Computed values

## CH$_{2}$CHCH$_{2}$* dissociation to CH$_{2}$CHCH* and H* on NiSi(010) with mixed Ni/Si termination (indexed with b < a < c)
RPBE//rev-vdW-DF2 results
E$_{TS}$ − E$_{IS}$, with the adsorbed reactant as initial state: 0.80 eV